Compound & Space group & Method & Remark & E_mix (ref. AuCu₃ and AlCu₃, both Pm3̄m) [meV per atom] \\
\hline
trigonal Al₂AuCu₉ & #164 & WC & doubtful: it includes the strain energy of another functional's geometry & 12.53 \\